Simulation summary

compound & space group & theory & E$_{BP}$ − E$_{VBM}$ [eV] \\
\hline
Mg$_{2}$Zn$_{2}$InNS$_{4}$ & Pca2$_{1}$ & an estimate of the branch point (r2SCAN) & 1.71 \\